Compound  Symmetry  System  Method  Remark  Result
CrP2  C2/m  interstitial F  r2SCAN  -  change in the cell's net magnetic moment due to a single fluorine interstitial 0.86 Bohr magnetons
TaHf4N4  I4/m  -  LDA  -  bulk modulus B 279 GPa
VNb3Se6  P6322  -  r2SCAN+rVV10  the magnetic order is undecided  maximum magnetic moment on an individual atom 1.93 Bohr magnetons; μ_0M_s 0.12 T; absolute spin polarisation at the Fermi level 63 %; E(lowest non-FM order) − E(FM) 1 meV per magnetic atom
BiY3S6  P21/m  -  r2SCAN  -  total magnetic moment per atom 0.0 μB per atom
PrGeBi  Cmcm  -  r2SCAN+rVV10  -  crystal density 8.54 g/cm^3; energy above the convex hull of competing phases 27 meV per atom; DOS at the Fermi level 0.29 per eV per atom
Sc2YSi4  Immm  -  r2SCAN  -  formation energy from the elements -0.8 eV/atom
NaAu4Cd2  I4/mmm  (001) surface  r2SCAN  -  WF 4.1 eV
W2CdCaO8  I-4  -  r2SCAN  -  formation energy from the elements -2.5 eV/atom